tetragonal CuRh2Se4 in I4_1/amd, neutral missing Rh atom, 28-atom host supercell, chemical potentials taken from the elemental phases by PET-OMat-S (machine-learned potential) -> ΔEf 2.3 eV
hR6-CaSi2, neutral C interstitial, 24-atom simulation cell, Ca-rich chemical potentials by PBEsol -> ΔEf 2.5 eV
tetragonal Hf2PtNiGe2 in P-4m2, neutral antisite Pt on the Hf sublattice, 24-atom host supercell, chemical potentials taken from the elemental phases by r²SCAN -> ΔEf 4.3 eV
orthorhombic InBAl2Sb4 in Pmm2, neutral missing B atom, 32-atom host supercell, chemical potentials taken from the elemental phases by revPBE+D3(BJ) (remark: doubtful: it includes the strain energy of another functional's geometry) -> ΔEf -0.1 eV
hexagonal NiTe, neutral missing Ni atom, 32-atom simulation cell, Ni-rich chemical potentials by PBEsol -> ΔEf 0.1 eV
AgHF2 in R-3m, neutral F vacancy, 52-atom cell, from the pure elements by SevenNet-l3i5+D3(BJ) (machine-learned potential) -> ΔEf 3.5 eV
cubic Al4N3P in P-43m, neutral H interstitial, 64-atom host supercell, chemical potentials taken from the elemental phases by r2SCAN+D4 -> ΔEf 0.1 eV
zinc-blende AlP in F-43m, neutral Al vacancy, 54-atom cell, P-rich by MACE-MPA-0 (machine-learned potential) -> ΔEf 1.9 eV
CuPt-ordered Ga2AsSb, neutral missing As atom, 28-atom host supercell, chemical potentials taken from the elemental phases by PBE (remark: doubtful: it includes the strain energy of another functional's geometry) -> ΔEf 2.0 eV
tetragonal HfZrO4 in I4_1/a, neutral O self-interstitial, 24-atom host supercell, chemical potentials taken from the elemental phases by LDA (remark: doubtful: it includes the strain energy of another functional's geometry) -> ΔEf 1.2 eV
Ga3AlP3As in R3m, neutral P vacancy (site 2 of 3), 32-atom cell, from the pure elements by PBE+D3(BJ) (remark: doubtful: it includes the strain energy of another functional's geometry) -> ΔEf 3.2 eV
Pt, neutral H interstitial, 27-atom host supercell, chemical potentials taken from the elemental phases by r²SCAN -> ΔEf 0.7 eV
C15 SrRh2, neutral missing Sr atom, 24-atom simulation cell, Sr-rich chemical potentials by rVV10 (remark: doubtful: it includes the strain energy of another functional's geometry) -> ΔEf 2.6 eV
trigonal LaIn2N3 in P-3m1, neutral antisite In on the La sublattice, 24-atom host supercell, chemical potentials taken from the elemental phases by r2SCAN+D4 (remark: doubtful: it includes the strain energy of another functional's geometry) -> ΔEf 3.0 eV
tetragonal ZnCr2O4 in I4_1/amd, neutral missing Cr atom, 28-atom host supercell, chemical potentials taken from the elemental phases by PBE -> ΔEf 4.1 eV
orthorhombic GeSi15 in Amm2, neutral missing Si atom (site 7 of 8), 32-atom simulation cell, Ge-rich chemical potentials by PET-OMat-S (machine-learned potential) -> ΔEf 3.5 eV